MgO, B_i defect, charge +3, no free-carrier scattering, 1e20 defects/cm³; r2SCAN + T-matrix and Boltzmann transport (remark: this method missed its lab check on dopants that give free carriers; the defect's scattering is probably a little low); lattice contribution to the thermal conductivity at 200 K 51.0 W/(m·K); lattice contribution to the thermal conductivity at 400 K 27.9 W/(m·K); lattice contribution to the thermal conductivity at 600 K 19.2 W/(m·K)
α-Al2O3 (R-3c), vacancy on O's site, charge +2, no free-carrier scattering, 1e20 defects/cm³, averaged over directions; PBEsol (partly with r2SCAN force constants) + T-matrix and Boltzmann transport (remark: the same calculation in r2SCAN missed its lab check on dopants that give free carriers; the defect's scattering is probably a little low; a lower structure may have been missed; this charge state may not be the stable one); lattice contribution to the thermal conductivity at 200 K 51.2 W/(m·K); lattice contribution to the thermal conductivity at 400 K 21.9 W/(m·K); lattice contribution to the thermal conductivity at 600 K 14.6 W/(m·K)
4H-SiC (P63mc), Bi on C's site, 4H polytype, hexagonal (h) C site, charge +1, no free-carrier scattering, 1e20 defects/cm³, averaged over directions; HSE06 (partly with r2SCAN force constants) + T-matrix and Boltzmann transport (remark: the same calculation in r2SCAN missed its lab check on dopants that give free carriers; the defect's scattering is probably a little low; from a small supercell, whose images affect the defect strongly); lattice contribution to the thermal conductivity at 200 K 161 W/(m·K); lattice contribution to the thermal conductivity at 400 K 105 W/(m·K); lattice contribution to the thermal conductivity at 600 K 80.0 W/(m·K)
Ge, S_Ge defect, charge +1, 1 unpaired electron, no free-carrier scattering, 1e20 defects/cm³; HSE06 (partly with r2SCAN force constants) + T-matrix and Boltzmann transport (remark: the same calculation in r2SCAN missed its lab check on dopants that give free carriers; leaves out scattering by the defect's spin or reorientation; from a small supercell, whose images affect the defect strongly); lattice contribution to the thermal conductivity at 200 K 44.4 W/(m·K); lattice contribution to the thermal conductivity at 400 K 26.9 W/(m·K); lattice contribution to the thermal conductivity at 600 K 19.6 W/(m·K)
diamond cubic Si (Fd-3m), Mo on Si's site, neutral, 2 unpaired electrons, 1e20 defects/cm³; HSE06 (partly with r2SCAN force constants) + T-matrix and Boltzmann transport (remark: the same calculation in r2SCAN missed its lab check; leaves out scattering by the defect's spin or reorientation; from a small supercell, whose images affect the defect strongly); lattice contribution to the thermal conductivity at 200 K 105 W/(m·K); lattice contribution to the thermal conductivity at 400 K 59.3 W/(m·K); lattice contribution to the thermal conductivity at 600 K 42.6 W/(m·K)
GaN, Ni_i defect, charge +2, 2 unpaired electrons, no free-carrier scattering, 1e20 defects/cm³, averaged over directions; r2SCAN + T-matrix and Boltzmann transport (remark: this method missed its lab check on dopants that give free carriers; the defect's scattering is probably a little low; leaves out scattering by the defect's spin or reorientation); lattice contribution to the thermal conductivity at 200 K 181 W/(m·K); lattice contribution to the thermal conductivity at 400 K 91.1 W/(m·K); lattice contribution to the thermal conductivity at 600 K 64.4 W/(m·K)
wurtzite ZnO (P63mc), Al on Zn's site, charge +1, no free-carrier scattering, 1e20 defects/cm³, averaged over directions; PBEsol (partly with r2SCAN force constants) + T-matrix and Boltzmann transport (remark: the same calculation in r2SCAN missed its lab check on dopants that give free carriers; the defect's scattering is probably a little low); lattice contribution to the thermal conductivity at 200 K 61.9 W/(m·K); lattice contribution to the thermal conductivity at 400 K 27.9 W/(m·K); lattice contribution to the thermal conductivity at 600 K 17.2 W/(m·K)
GaP, Sn_Ga defect, charge +1, no free-carrier scattering, 1e20 defects/cm³; PBEsol (partly with r2SCAN force constants) + T-matrix and Boltzmann transport (remark: the same calculation in r2SCAN missed its lab check on dopants that give free carriers; the defect's scattering is probably a little low); lattice contribution to the thermal conductivity at 200 K 80.5 W/(m·K); lattice contribution to the thermal conductivity at 400 K 41.3 W/(m·K); lattice contribution to the thermal conductivity at 600 K 27.6 W/(m·K)
wurtzite AlN (P63mc), Be on Al's site, charge -1, no free-carrier scattering, 1e20 defects/cm³, averaged over directions; PBEsol (partly with r2SCAN force constants) + T-matrix and Boltzmann transport (remark: the same calculation in r2SCAN missed its lab check on dopants that give free carriers; the defect's scattering is probably a little low); lattice contribution to the thermal conductivity at 200 K 422 W/(m·K); lattice contribution to the thermal conductivity at 400 K 167 W/(m·K); lattice contribution to the thermal conductivity at 600 K 105 W/(m·K)
cubic BN, Na_B defect, charge +1, 3 unpaired electrons, no free-carrier scattering, 1e20 defects/cm³; HSE06 (partly with r2SCAN force constants) + T-matrix and Boltzmann transport (remark: the same calculation in r2SCAN missed its lab check on dopants that give free carriers; the defect's scattering is probably a little low; leaves out scattering by the defect's spin or reorientation; from a small supercell, whose images affect the defect strongly); lattice contribution to the thermal conductivity at 200 K 501 W/(m·K); lattice contribution to the thermal conductivity at 400 K 315 W/(m·K); lattice contribution to the thermal conductivity at 600 K 266 W/(m·K)
zinc-blende GeSi (F-43m), Ni_Ge defect, ordered model, neutral, 1e20 defects/cm³; PBEsol (partly with r2SCAN force constants) + T-matrix and Boltzmann transport (remark: the same calculation in r2SCAN missed its lab check; rough, as its electronic state depends on the k-points; the real, disordered material conducts heat much less well; the force constants are rough); lattice contribution to the thermal conductivity at 200 K 32.6 W/(m·K); lattice contribution to the thermal conductivity at 400 K 21.7 W/(m·K); lattice contribution to the thermal conductivity at 600 K 17.0 W/(m·K)
AsGa, W_i defect, neutral, 1e20 defects/cm³; r2SCAN + T-matrix and Boltzmann transport (remark: this method missed its lab check); lattice contribution to the thermal conductivity at 200 K 23.3 W/(m·K); lattice contribution to the thermal conductivity at 400 K 14.4 W/(m·K); lattice contribution to the thermal conductivity at 600 K 10.7 W/(m·K)
rhombohedral GaInO4Zn (R3m), Fe_i defect, ordered model, charge +3, 5 unpaired electrons, no free-carrier scattering, 1e20 defects/cm³, averaged over directions; HSE06 (partly with r2SCAN force constants) + T-matrix and Boltzmann transport (remark: the same calculation in r2SCAN missed its lab check on dopants that give free carriers; the defect's scattering is probably a little low; leaves out scattering by the defect's spin or reorientation; the real, disordered material conducts heat much less well); lattice contribution to the thermal conductivity at 200 K 25.0 W/(m·K); lattice contribution to the thermal conductivity at 400 K 12.5 W/(m·K); lattice contribution to the thermal conductivity at 600 K 8.56 W/(m·K)
bixbyite In2O3 (Ia-3), interstitial Cu, charge +1, no free-carrier scattering, 1e20 defects/cm³; PBEsol (partly with r2SCAN force constants) + T-matrix and Boltzmann transport (remark: the same calculation in r2SCAN missed its lab check on dopants that give free carriers; the defect's scattering is probably a little low; rough, as an atom is too loosely held to be harmonic); lattice contribution to the thermal conductivity at 200 K 9.09 W/(m·K); lattice contribution to the thermal conductivity at 400 K 5.57 W/(m·K); lattice contribution to the thermal conductivity at 600 K 4.22 W/(m·K)
AlAs, Si_Al defect, charge +1, no free-carrier scattering, 1e20 defects/cm³; HSE06 (partly with r2SCAN force constants) + T-matrix and Boltzmann transport (remark: the same calculation in r2SCAN missed its lab check on dopants that give free carriers; the defect's scattering is probably a little low); lattice contribution to the thermal conductivity at 200 K 114 W/(m·K); lattice contribution to the thermal conductivity at 400 K 55.2 W/(m·K); lattice contribution to the thermal conductivity at 600 K 35.4 W/(m·K)
cubic C (Fd-3m), Fe_i defect, charge -1, 1 unpaired electron, no free-carrier scattering, 1e20 defects/cm³; PBEsol (partly with r2SCAN force constants) + T-matrix and Boltzmann transport (remark: the same calculation in r2SCAN missed its lab check on dopants that give free carriers; leaves out scattering by the defect's spin or reorientation; rough, as its spin state depends on the k-points; sensitive to a small gap between the defect's levels); lattice contribution to the thermal conductivity at 200 K 460 W/(m·K); lattice contribution to the thermal conductivity at 400 K 274 W/(m·K); lattice contribution to the thermal conductivity at 600 K 263 W/(m·K)
beta-N4Si3, Al_i defect, charge +3, no free-carrier scattering, 1e20 defects/cm³, averaged over directions; PBEsol (partly with r2SCAN force constants) + T-matrix and Boltzmann transport (remark: the same calculation in r2SCAN missed its lab check on dopants that give free carriers; the defect's scattering is probably a little low; this method makes the pure crystal's conductivity far too high); lattice contribution to the thermal conductivity at 200 K 136 W/(m·K); lattice contribution to the thermal conductivity at 400 K 71.4 W/(m·K); lattice contribution to the thermal conductivity at 600 K 48.7 W/(m·K)
zinc-blende BP, Mo_B defect, charge +1, 2 unpaired electrons, no free-carrier scattering, 1e20 defects/cm³; HSE06 (partly with r2SCAN force constants) + T-matrix and Boltzmann transport (remark: the same calculation in r2SCAN missed its lab check on dopants that give free carriers; leaves out scattering by the defect's spin or reorientation; from a small supercell, whose images affect the defect strongly); lattice contribution to the thermal conductivity at 200 K 192 W/(m·K); lattice contribution to the thermal conductivity at 400 K 110 W/(m·K); lattice contribution to the thermal conductivity at 600 K 83.9 W/(m·K)
α-Ga2O3 (R-3c), As_Ga defect, charge +2, no free-carrier scattering, 1e20 defects/cm³, averaged over directions; PBEsol (partly with r2SCAN force constants) + T-matrix and Boltzmann transport (remark: the same calculation in r2SCAN missed its lab check on dopants that give free carriers; the defect's scattering is probably a little low); lattice contribution to the thermal conductivity at 200 K 23.9 W/(m·K); lattice contribution to the thermal conductivity at 400 K 10.5 W/(m·K); lattice contribution to the thermal conductivity at 600 K 6.89 W/(m·K)
zinc-blende AlP (F-43m), interstitial Si, charge +2, no free-carrier scattering, 1e20 defects/cm³; PBEsol (partly with r2SCAN force constants) + T-matrix and Boltzmann transport (remark: the same calculation in r2SCAN missed its lab check on dopants that give free carriers; the defect's scattering is probably a little low); lattice contribution to the thermal conductivity at 200 K 48.8 W/(m·K); lattice contribution to the thermal conductivity at 400 K 27.7 W/(m·K); lattice contribution to the thermal conductivity at 600 K 19.9 W/(m·K)
cubic BAs (F-43m), interstitial Si, charge +2, no free-carrier scattering, 1e20 defects/cm³; PBEsol (partly with r2SCAN force constants) + T-matrix and Boltzmann transport (remark: the same calculation in r2SCAN missed its lab check on dopants that give free carriers; from a small supercell, whose images affect the defect strongly); lattice contribution to the thermal conductivity at 200 K 201 W/(m·K); lattice contribution to the thermal conductivity at 400 K 106 W/(m·K); lattice contribution to the thermal conductivity at 600 K 79.8 W/(m·K)
tetragonal rutile O2Sn, Ta_Sn defect, charge +1, no free-carrier scattering, 1e20 defects/cm³, averaged over directions; PBEsol (partly with r2SCAN force constants) + T-matrix and Boltzmann transport (remark: the same calculation in r2SCAN missed its lab check on dopants that give free carriers; the defect's scattering is probably a little low); lattice contribution to the thermal conductivity at 200 K 46.0 W/(m·K); lattice contribution to the thermal conductivity at 400 K 22.7 W/(m·K); lattice contribution to the thermal conductivity at 600 K 15.0 W/(m·K)
monoclinic O2Zr, vacant O lattice site, threefold O site, charge +2, no free-carrier scattering, 1e20 defects/cm³, averaged over directions; r2SCAN + T-matrix and Boltzmann transport (remark: this method missed its lab check on dopants that give free carriers; the defect's scattering is probably a little low; the host's anharmonic force constants fit less well than usual; a lower structure may have been missed; this charge state may not be the stable one); lattice contribution to the thermal conductivity at 200 K 13.1 W/(m·K); lattice contribution to the thermal conductivity at 400 K 7.04 W/(m·K); lattice contribution to the thermal conductivity at 600 K 5.05 W/(m·K)
bromellite (BeO), F_O defect, charge +1, no free-carrier scattering, 1e20 defects/cm³, averaged over directions; PBEsol (partly with r2SCAN force constants) + T-matrix and Boltzmann transport (remark: the same calculation in r2SCAN missed its lab check on dopants that give free carriers; the defect's scattering is probably a little low); lattice contribution to the thermal conductivity at 200 K 412 W/(m·K); lattice contribution to the thermal conductivity at 400 K 184 W/(m·K); lattice contribution to the thermal conductivity at 600 K 119 W/(m·K)